With BEEF-vdW, we obtain for BaPt2Zn2 (space group I4/mmm) a density of states within about 0.2 eV of the Fermi energy of 0.363 states/eV per atom. With HSE06, we obtain for a neutral C-site vacancy (v_C) (next to 4 Nb and 2 Ta) in TaNb4VC3 (space group P1) (calculated in a cell of 36 atoms) a density of states within about 0.4 eV of the Fermi energy of 0.341 states/eV per atom. Calculations on Sb replacing Ge (Sb_Ge) in Sr3Ga2GeSi (space group C2) (1 of 5 replaced) with PET-OMAD-S (machine-learned potential) yield a ΔE_sub of -0.30 eV. Calculations on neutral antisite W on the Ru sublattice (W_Ru) (site 1 of 3) in WMo2Ru5 (space group Fmm2) (calculated in a cell of 32 atoms) with r2SCAN yield a density of states within about 0.4 eV of the Fermi energy of 0.882 states/eV per atom. With r²SCAN+D4, we obtain for RbK4F5 (space group C2/m) (remark: doubtful) a hole effective mass (harmonic mean over directions) of 2.906 m₀. Calculations on Fe3Co2Pt3Ni4 (space group Pm) with PBEsol+DMFT yield a maximum dynamically screened moment of a d shell in the paramagnetic state of 2.587 Bohr magnetons and a largest instantaneous d-shell moment m_inst of 2.806 Bohr magnetons. Calculations on K2PbSSe (space group P2_1/m) with HSE06 yield a V/N of 37.0 A^3/atom. Calculations on VAl2Fe (space group Fmmm) with PBEsol yield a magnetic moment per atom of 0.82 Bohr magnetons per atom. With r2SCAN, we obtain for Li replacing Zn (Li_Zn) in YSc2Pd4Zn (space group R-3m) (1 of 4 replaced) a cell parameter a of 4.598 Å, a lattice parameter c of 23.55 Å, an average of the 14 shortest interatomic distances from the doping site of 2.947 Å and a volume change per atom of -0.110 %. Calculations on MgAu2Ga (space group P63/mmc) with r2SCAN yield an E_form of -0.44 eV per atom. With rev-vdW-DF2, we obtain for a neutral Al self-interstitial (Al_i) in La2Rh4AlGe3 (space group P-4m2) (calculated in a cell of 30 atoms) a density of states within about 0.4 eV of the Fermi energy of 0.532 states/eV per atom. Calculations on the (010) face of PbCd2ZnSe4 (space group Cm) (t_film = 4.2 Å) with N12 yield a calculated smallest direct gap of 2.412 eV.